Computed values

r²SCAN run on indium interstitial near the heterointerface of an amorphous Al2O3 film on amorphous InGa3Zn2O8, 2.8 Å into the amorphous InGa3Zn2O8 from interface 1, bonded to 6 O at charge +3, bonded to 1 Ga + 3 O at charge +1, Fermi level at the VBM of amorphous InGa3Zn2O8, against tetragonal In (remark: one site in one model; not checked against measurements) finished: ΔEf, charge state +2 = -2.64 eV, ΔEf, charge state +1 = -0.94 eV
HSE run on interstitial O near the interface of orthorhombic Hf0.5Zr0.5O2(100) on amorphous SiO2, 3.0 Å into the orthorhombic Hf0.5Zr0.5O2 from interface 2, bonded to 1 Hf + 2 Zr at charge +1, bonded to 1 Hf + 2 Zr at charge -2, Fermi level at the VBM of orthorhombic Hf0.5Zr0.5O2, against O2 molecules (remark: one site in one model; the defect moves or rebonds away from this site; its depth differs with its charge; not checked against measurements) finished: ΔEf, charge state -1 = 4.34 eV, ΔEf, charge state -2 = 6.11 eV
optB88-vdW//rev-vdW-DF2 run on EtCp adsorbed on Si-terminated NiSi2(111) precovered with 13.0 Si per nm², 1.15 nm² cell (remark: the same calculation in rev-vdW-DF2 missed its lab check on clean surfaces) finished: formation energy (reference species: CH4(g), H2(g)) = 5.83 eV, coverage-induced change in adsorption energy from the clean surface (positive if weaker) = -0.19 eV
HSE run on single H trapped at an O vacancy in amorphous In–Sb–O with an In:Sb cation ratio of 5:1, mean over sites, Fermi level at the conduction band minimum, against ½O2 and ½H2 (remark: a learned potential made the glass; not checked against measurements; some of its traps are shallow in r2SCAN, and may ionise in a larger cell) finished: ΔEf (charge -1) = 4.24 eV